Formula	Symmetry	Theory	Result
Bi3SbTe6	R3m	r2SCAN	volumetric mass density 7.00 g/cm³; energy relative to competing phases 2 meV per atom; cohesion energy 2.54 eV atom⁻¹
In2BiP	I-42d	r2SCAN	modulus of rigidity (G) 24 GPa; E 62 GPa
LiTiCoGe	F-43m	r2SCAN	average volume per atom 12.1 Å³/atom
RuMo7S16	Amm2	r²SCAN+rVV10	bulk elastic modulus 55 GPa